interstitial H near the interfaces of Hf0.5Zr0.5O2 over SiO2 on Si(001), 6.5 Å into the Si from interface 1, the upper (001) face of Si against SiO2, bonded to 2 Si at charge +1, bonded to 1 Si at charge -1, Fermi level at the VBM of Si, against H2 molecules by HSE06 (remark: one site in one model; its depth differs with its charge; not checked against measurements) → E_form(q = +1) 0.83 eV
O vacancy near the interface of HfO2/SiO2 on the Si(110) substrate, within the amorphous HfO2 layer, at a distance of 2.9 Å from its first boundary with SiO2 (interface 2), site with 4 nearest-neighbor Hf by HSE06 (remark: one site in one model; one charge is only metastable; the glass itself may hold the carrier; the defect moves or rebonds away from this site; a nearby site is lower; a lower state of another sort isn't counted; a lower structure may be missing; this method missed its lab check; includes rebonding) → ΔQ between the relaxed geometries of charge states +2 and 0 18.8 amu^½ Å
β-Si3N4 (space group P63/m), O(i) center, spin-polarized, total moment 1 μB at charge state -1 and 0 μB at charge state -2 by HISS + one-dimensional multiphonon theory with HSE06 coupling (remark: one charge is never the lowest (negative U); the carrier changes its orbital on the way; one vibration describes it poorly; from an extrapolated curve; near or past the s-wave limit, so it only shows fast capture; such values missed their lab check badly, and real capture can be far faster) → σ_p(T = 300 K) for direct multiphonon capture of a hole at a defect of charge -2 1.1e-13 cm²
Cl/Si(100)-(2×1) at one Cl per dimer atom, (dimethylamino)trimethylsilane adsorbed, supercell area 1.18 nm², p_gas = 10 Pa by transition-state theory on HSE06-D3(BJ)//r²SCAN+rVV10 (remark: not checked against measurements) → log₁₀ of the equilibrium fractional surface coverage of the undissociated molecule at 250 °C, reactions excluded -8.9
Rh(211) with adsorbed Rh(CO) by rev-vdW-DF2 → net Bader charge of the adsorbate -0.22 e, ΔΦ upon adsorption (1 adsorbate per 1.07 nm²) 0.34 eV, highest harmonic wavenumber of the adsorbate 1734 cm-1
antiferrodistortive SrTiO3, Cu(Ti) center, charge -2, spin 1/2, about C1 symmetry, nucleus: Ti with 6 O at 1.86 to 2.06 Å, 3.84 Å from the atom with the most spin, mean of 2 alike by r²SCAN on HSE06 geometries (remark: not checked against measurements; some of the distortion may be the host's own) → nuclear quadrupole coupling constant C_Q of ⁴⁷Ti 7.03 MHz
bare (0001)-oriented ruthenium surface, N atom (in C8H24N4Ta; bonded to 2 C and Ta; N-C 1.44 to 1.46 Å, N-Ta 2.05 Å) of reacted Ta(NMe2)5 (split into C8H24N4Ta (on Ru) and C2H6N (on Ru)), surface coverage 0.99 nm⁻² by r²SCAN ΔSCF on r²SCAN+rVV10 geometries (remark: its lab check passed, but had no case like this; other products may be lower) → N 1s binding energy (referenced to the Fermi level, calibrated to one measured line) 398.01 eV
amorphous InGaZnO4 cooled from the melt at 270 K/ps, In atom (neighbours O at 2.07, 2.09, 2.09 and 2.10 Å; nearest metal Ga at 3.17 Å; 2.27 Å from the defect) at an O vacancy (charge +1; the missing O was bonded to 2 In and 1 Ga; nearest metals Ga at 2.0 Å, In at 2.3 Å, In at 2.6 Å, Zn at 2.8 Å and In at 3.1 Å) by r²SCAN (remark: a learned potential made the glass; this form is never the stable one in HSE06) → local s spin magnetization inside the PAW sphere 0.032 electrons, l = 1 projected spin population in the atom's PAW augmentation sphere 0.034 electrons, d component of the site-projected spin magnetisation (PAW sphere) 0.008 electrons
a-In–Ga–Zn–O with cation ratio In:Ga:Zn = 4:2:3, O atom (bonded to 3 In; 3.57 Å from the defect) at an O vacancy holding one H (charge -1; as H on metal; the missing O was bonded to 3 In and 1 Zn; nearest metals In at 1.9 Å, In at 2.2 Å, In at 2.2 Å, In at 2.4 Å and Zn at 2.9 Å) by HSE06 on r²SCAN geometries (remark: such values missed their lab check; a learned potential made the glass; it may ionize in a larger cell; metals trap two of the electrons, and in HSE06 such forms are almost never as stable as charge +1) → C_Q(¹⁷O) 3.55 MHz
Mo(111) with adsorbed CH2C(O)CHC(C)O by RPBE//rev-vdW-DF2 (remark: the same calculation in rev-vdW-DF2 missed its lab check) → E_form (ref. CH4(g), H2O(g), H2(g)) 5.49 eV
gas-phase protolysis NiCp2 + HI → NiCpI + CpH by transition-state theory with Eckart tunneling on ωB97M-V//ωB97X-D3(BJ) (remark: this method missed its lab check on rates) → decadic logarithm of the fraction of reactive collisions in the infinite-pressure limit at 100 °C -13.6, decadic logarithm of the fraction of reactive collisions in the infinite-pressure limit at 200 °C -11.4, decadic logarithm of the fraction of reactive collisions in the infinite-pressure limit at 300 °C -10.0, decadic logarithm of the fraction of reactive collisions in the infinite-pressure limit at 400 °C -9.0
wurtzite AlN (space group P63mc), interstitial Si (Si(i)) diffusion, path: the lowest for long-range travel within one plane, charge 0 by r²SCAN (remark: a rival form or path lies close; a doubtful electronic state; not checked against measurements) → migration barrier at a hydrostatic volumetric strain of -1.5% 0.629 eV, migration barrier at a hydrostatic volumetric strain of +1.5% 0.696 eV, activation energy for migration under -2% biaxial strain in the (001) plane 0.476 eV, activation energy for migration under +2% biaxial strain in the (001) plane 0.859 eV, diffusion barrier for the most favourable orientation under uniaxial [100] loading, strain -1% 0.596 eV, diffusion barrier for the most favourable orientation under uniaxial [100] loading, strain +1% 0.650 eV